First-principles data

* orthorhombic GeO [Pmn21, #31], 2D slab, 4 layers: hybrid DFT (HSE06) VBM depth below vacuum 5.32 eV